Simulation summary

Formula & System & Functional & Remark & Result \\
\hline
indium gallium oxide (amorphous, 1 In per 5 Ga) & O atom (bonded to 3 Ga; 2.97 Å from the defect) at an O vacancy (charge +2; the missing O was bonded to 1 In and 2 Ga; nearest metals Ga at 2.1 Å, In at 2.3 Å, Ga at 3.1 Å, Ga at 3.5 Å and In at 3.6 Å) & LAK on r2SCAN geometries & such values missed their lab check; a learned potential made the glass & ¹⁷O quadrupole coupling constant (C_Q) 5.96 MHz \\
gallium zinc oxide (amorphous, 1 Ga per 2 Zn) & O atom (bonded to 2 Ga and 1 Zn; 2.85 Å from the defect) at an O vacancy (charge +2; the missing O was bonded to 1 Ga and 2 Zn; nearest metals Zn at 2.3 Å, Zn at 2.6 Å, Ga at 2.9 Å, Zn at 3.1 Å and Zn at 3.1 Å) & HSE06 on r2SCAN geometries & such values missed their lab check; a learned potential made the glass & ¹⁷O quadrupole coupling constant (C_Q) 4.44 MHz \\
a-InGaZnO (In:Ga:Zn = 1:3:6) & O atom (bonded to 2 In and 2 Zn; 2.44 Å from the defect) at interstitial H (charge -1; as a hydroxyl; nearest metals Zn at 2.6 Å, Zn at 2.6 Å, Zn at 2.6 Å, Ga at 2.7 Å and Zn at 2.7 Å) & LAK on r2SCAN geometries & such values missed their lab check; a learned potential made the glass; metals trap two of the electrons, and in HSE06 such forms are almost never as stable as charge +1; includes a lasting rearrangement of the glass & ¹⁷O quadrupole coupling constant (C_Q) 3.60 MHz \\
a-InGaZnO (In:Ga:Zn = 3:1:2) & O atom (bonded to 1 In and 2 Ga; 2.46 Å from the defect) at an O vacancy holding two H (charge 0; as two H on metals; the missing O was bonded to 2 In, 1 Ga and 1 Zn; nearest metals In at 2.0 Å, In at 2.2 Å, Ga at 2.3 Å, Zn at 2.8 Å and Ga at 3.3 Å) & r2SCAN meta-GGA & such values missed their lab check; a learned potential made the glass; includes a lasting rearrangement of the glass & ¹⁷O quadrupole coupling constant (C_Q) 3.68 MHz; asymmetry parameter η of the electric field gradient tensor 0.48 \\
indium gallium oxide (amorphous, 1 In per 1 Ga) & O atom (bonded to 1 In and 2 Ga; 2.76 Å from the defect) at interstitial H (charge +1; as a hydroxyl; nearest metals Ga at 2.4 Å, Ga at 2.5 Å, Ga at 2.5 Å, Ga at 2.6 Å and In at 3.2 Å) & HSE06 on r2SCAN geometries & such values missed their lab check; a learned potential made the glass; the sign means little, as η is near 1 & ¹⁷O quadrupole coupling constant (C_Q) 4.74 MHz \\
a-InGaZnO (In:Ga:Zn = 2:1:3) & O atom (neighbours Zn at 1.98 Å (which has 4 O), Zn at 2.00 Å (5 O), Zn at 2.08 Å (4 O), In at 2.18 Å (5 O); 2.71 Å from the defect) at an O vacancy (charge +2; the missing O was bonded to 2 In and 1 Zn; nearest metals Zn at 2.3 Å, In at 2.3 Å, In at 2.8 Å, In at 3.1 Å and In at 3.2 Å) & HSE06 on r2SCAN geometries & such values missed their lab check; a learned potential made the glass & ¹⁷O quadrupole coupling constant (C_Q) 2.01 MHz; asymmetry parameter η of the electric field gradient tensor 0.40 \\
indium zinc oxide (amorphous, 1 In per 1 Zn) & O atom (bonded to 2 In and 3 Zn; to 2 In and 2 Zn without the defect; 3.10 Å from the defect) at interstitial H (charge +1; as a hydroxyl; nearest metals In at 2.6 Å, In at 2.7 Å, In at 2.8 Å, Zn at 3.0 Å and In at 3.1 Å) & HSE06 on r2SCAN geometries & such values missed their lab check; a learned potential made the glass & ¹⁷O quadrupole coupling constant (C_Q) 0.96 MHz \\
a-InGaZnO (In:Ga:Zn = 5:1:6) & O atom (bonded to 1 In and 3 Zn; 2.59 Å from the defect) at an O vacancy with one H 3.3 Å away (charge -1; as H on metal; the missing O was bonded to 2 In and 2 Zn; the metals nearest to the vacant site are In at 1.6 Å, Zn at 1.8 Å, Zn at 2.0 Å, Zn at 2.3 Å and Zn at 3.6 Å) & LAK on r2SCAN geometries & such values missed their lab check; a learned potential made the glass; it may ionize in a larger cell; metals trap two of the electrons, and in HSE06 such forms are almost never as stable as charge +1 & ¹⁷O quadrupole coupling constant (C_Q) 2.32 MHz \\